DFT results

Formula, Case, Method, Remark, Reactant-state energy measured from the neutral passivated site and a gas-phase H2 molecule at infinite separation [eV], Energy of the activated complex (ref. charge-neutral passivated site alone and free H2) [eV], EFS relative to isolated neutral passivated site + H2(g) [eV]
O dangling bond with two Hf back bonds close to the interface of amorphous HfO2 on monolayer MoS2, "1.4 Å into the amorphous HfO2 from interface 2, total charge 0, reaction: O-H + H′2 → O-H′ + HH′", RPBE, one path at one site in one model; not checked against measurements, 0.71, 1.93, 0.67